First-principles data

crystal; space group; theory; remark; result
BaF2(110)/YNiSb(100), lattice match 3; -; r²SCAN+rVV10; -; "work of separation W_sep 0.688 J m-2; shortest interfacial contact distance 2.05 Å; interface dipole potential step ΔV -1.94 eV"
MgS(100)/rhombohedral GeTe(11-20) stack, lattice match 2; -; r²SCAN+rVV10 with HSE06 band edges; -; "VBO (MgS relative to GeTe) -1.30 eV; CBO (MgS relative to GeTe) 1.83 eV"
Al(111)/BaTiF6(11-20); -; r²SCAN+rVV10; -; "shortest interfacial contact distance 1.91 Å; interface dipole potential step ΔV -0.487 eV"
HoCoNi2B2; Cmmm; LDA; 4f levels left out; calculated E_g 0.0 eV